DFT-r2SCAN predicts that an O vacancy holding one H (charge 0; as H on metal; the missing O was bonded to 2 In, 1 Ga and 1 Zn; nearest metals Zn at 1.6 Å, In at 2.1 Å, In at 2.7 Å, Ga at 3.2 Å and Zn at 3.5 Å) in low-density amorphous InGaZnO₄ (5.53 g/cm³) (remark: not checked against measurements; a learned potential made the glass; this form is never the stable one in HSE06) has a standard deviation of the whole ESR pattern from In, Ga and H hyperfine splittings of 508.6 mT, a standard deviation of the whole ESR pattern from In, Ga and H hyperfine splittings (without the nucleus that adds most) of 31.5 mT and a participation ratio of the spin (as a share of a cell of about 170 atoms) of 0.037.